Simulation summary

[dielectric-dependent range-separated hybrid r2SCAN] an adatom of Ti on free-standing monolayer WSe2 (2H) under 2% biaxial compression (remark: such values missed their lab check): (2+/+) defect level above the top of the valence band = 0.18 eV, (2+/+) defect level below the bottom of the conduction band = 2.49 eV, charge-state transition energy E(+2/+1) on the absolute vacuum scale = -5.52 eV
[r2SCAN] F-43m phase of AlP with Te-for-P substitution at 6.25% of the P positions (doping level 1.5×10²¹ cm⁻³), periodically doped with neutral impurities, r2SCAN cell parameters from before doping, excluding SOC (remark: not checked against measurements): EF relative to the CB edge (undoped host, equal number of excess electrons, jellium countercharge) = 0.521 eV
[rev-vdW-DF2] CoH(PF3)4 adsorbate on the Si termination of CoSi2(111) with an existing CH3 adlayer (4.0 CH3 nm⁻²), surface cell area 1.49 nm²: Bader charge on the adsorbate (net) = -0.16 e, change in surface work function after adsorption = 0.09 eV, harmonic ν_max of the adsorbate = 1875 cm-1
[RPBE on rescaled r2SCAN geometries] CoAl in Pm-3m, P trapped at a vacancy of Co (remark: not checked against measurements; run without spin, though r2SCAN would give the crystal moments; the small cell strains the interstitial, raising its energy): log₁₀(N_vac/N_host) for a trapped P fraction of 0.5 at T = 100 °C = -50.6, log₁₀(N_vac/N_host) for a trapped P fraction of 0.5 at T = 400 °C = -28.0, log₁₀(N_vac/N_host) for a trapped P fraction of 0.5 at T = 800 °C = -17.5
[r2SCAN+rVV10 on rescaled rev-vdW-DF2 geometries] interstitial sulfur in the subsurface region of stepped Rh(211), S: 1.4 at./nm², strongest-binding site 2.15–4.3 Å deep (remark: the same calculation in rev-vdW-DF2 missed its lab check on pure metals; the slab may have a lower magnetic state; metastable, as a structure with a displaced host atom lies lower): S incorporation energy referenced to gaseous H2S minus H2 (negative means exothermic) = 2.01 eV, energy relative to the S adatom = 4.79 eV
[PBEsol] β-Si3N4(0001) with 6.0 NH2 and 6.0 NH per nm², band of the bend of NH bonded to two Si (one mode per cell) at the reacting site after the step N-HfCl3* + N2H4 → N-HfCl2(NHNH2)* + HCl (earlier: HfCl4 binds at N-H and loses Cl as HCl), 1.5 nm² cell (remark: such values missed their lab check in r2SCAN+rVV10; the product may have lower forms): harmonic frequency ω = 1126 cm-1
[PBE0-D3(BJ)/SMD//B3LYP-D4] the aqueous cleavage of the Si-N bond of Si(OH)3-NHSiH3 (a cluster model of silicon nitride) by acid hydrolysis with H3O⁺, 4 further explicit waters, etchant at 1 mol/L, associative path (remark: this method missed its lab check; in ωB97M-V/SMD it lies below a neighboring minimum, so is no barrier from that side): free energy of the hydrogen-transfer transition state TS2 with respect to the isolated reactants at 25 °C = 21.6 kJ/mol
[HSE06] sapphire (Al2O3), substitutional germanium on the aluminum site, μ_tot(q = -1) = 0 μB, μ_tot(q = -2) = 1 μB (remark: one charge is never the lowest (negative U); from an extrapolated curve; such barriers missed their lab check, and real ones can be far lower): activation barrier for capture of an electron at charge -1, Marcus model = 0.30 eV